Simulation summary

K1 Rh1 S2 [P-3m1, trigonal] by r²SCAN+D3(BJ)-ATM => ε(0) 10.4